DFT results

crystal; space group; method; longitudinal modulus, as AMSET was given it [GPa]
Bi4MgTe7; No. 164; strained cells' stresses (r2SCAN+rVV10); 56